[harmonic transition-state theory on rev-vdW-DF2] elementary step SiCH3* + H* → CH4* + Si* on TaSi2(10-12) with Si termination (remark: this method missed its lab check on barriers): base-10 logarithm of the per-site forward rate constant in s⁻¹ at 200 °C and unit coverages = -9.9, base-10 logarithm of the per-site forward rate constant in s⁻¹ at 300 °C and unit coverages = -5.8, base-10 logarithm of the per-site forward rate constant in s⁻¹ at 400 °C and unit coverages = -2.9, log10 of the reverse reaction rate per site in s⁻¹ at unit coverages and 300 °C = -3.5
[harmonic transition-state theory on rev-vdW-DF2] reaction Rh(acac)(CO)2* → Rh(CH3C(O)CHC(CH2)O)(CO)2* + H* on Si-terminated MnP-type RhSi(011) (axes b < a < c), acac: acetylacetonate (remark: this method missed its lab check on barriers): log₁₀ of the forward rate constant k_f (s⁻¹) at 200 °C = 10.0, log₁₀ of the forward rate constant k_f (s⁻¹) at 300 °C = 10.5, log₁₀ of the forward rate constant k_f (s⁻¹) at 400 °C = 10.8, log10 of the reverse reaction rate per site in s⁻¹ at unit coverages and 300 °C = 9.7, log10 of the reaction probability per gas-surface collision at 300 °C = 0.0